Calculated properties

NbV6Mo2 (C2/m) was studied in r2SCAN+D3(BJ)-ATM+SOC, where its N(E) within ~0.2 eV of EF equals 1.224 states/eV per atom.
Within HSE, ZrWTa2C4 (P-1) is found to have a calculated E_gap of 0.00 eV.
A neutral Ti vacancy (site 3 of 5) in Ti5NbC2N4 (P3m1) (48-atom cell) was studied in GGA-PBEsol, where its N(E) within ~0.4 eV of EF equals 0.326 states/eV per atom.
Within HISS, the Ru_Ir defect in IrAlF6 (R-3) (1 out of 4) (remark: doubtful) is found to have a calculated widest DOS gap near the Fermi level EF of 4.117 eV.
Within r2SCAN+rVV10+SOC, the neutral Sr_Bi defect (site 2 of 2) in Sr3BiO6 (R-3) (40-site supercell) is found to have a N(E) within ~0.4 eV of EF of 1.140 states/eV per atom.
Within optB88-vdW, the Bi_Nb defect in Hf2NbS3Te3 (P3m1) (1 out of 4) (remark: doubtful: it includes the strain energy of another functional's geometry) is found to have a ΔE_sub of 2.01 eV.
YAgAl4Ge2 (R-3m) was studied in r²SCAN, where its lattice parameter a equals 4.209 Å and its c equals 31.02 Å.
The In_Si defect in Ge5Si (P2_1) (1 out of 4) was studied in r²SCAN, where its lattice parameter a equals 5.958 Å, its c equals 5.958 Å, its ⟨d⟩ from the doped site to its 4 NNs equals 2.664 Å and its atomic volume change ΔΩ/Ω0 equals 2.459 %.
Nb2W5 (R-3m) was studied in SevenNet-0 (machine-learned potential), where its K0 equals 278 GPa.
Ge4Se7O (P1) was studied in MACE-MPA-0 (machine-learned potential), where its aggregate shear-wave velocity VS equals 1.611 km/s and its Debye temperature derived from elastic moduli equals 176.2 K.
Within mTASK, the Ag_Zr defect in ferroelectric orthorhombic zirconium oxide (1 out of 8) is found to have a total magnetic moment per cell of 0.999 μB and a maximum site-projected spin moment of 0.475 μB.
Within HSE, the (10-10) surface of CsSnBi (P63mc) (7.9 Å film) is found to have a calculated E_gap of 0.00 eV.